First-principles data

DFT (PBEsol) run on Pb₃CdS₃Se (space group R3m, no. 160), at the lattice parameters of MgPb₃S₃Se finished: directionally averaged hole effective mass (harmonic mean) = 0.314 m_0
DFT (LDA) run on MgSr₂S₃ (space group P-3m1, no. 164) finished: directionally averaged hole effective mass (harmonic mean) = 0.472 m_0
mTASK run on ZrZnO₃ (space group R3c, no. 161) (remark: doubtful) finished: directionally averaged hole effective mass (harmonic mean) = 3.061 m_0
vdW-DF2 run on CdI2-type HfSe₂, under uniaxial strain of +3% in the [0001] direction finished: directionally averaged hole effective mass (harmonic mean) = 0.283 m_0, ΔE vs. the undeformed cell = 1.838 meV atom⁻¹, axial stress under uniaxial loading (tensile positive) = 0.675 GPa